Computed values

crystal  space group  system  functional  low-frequency dielectric constant  lab value
low cristobalite (SiO2)  -  +3.6% equibiaxial strain in (001)  GGA-PBEsol  4  unstrained SiO2 (cristobalite, P41212): static permittivity = 3.81 (ceramic, microwave frequency)
HfZr3O8  C222  +1.5% biaxial strain in the (100) plane  LDA  14  -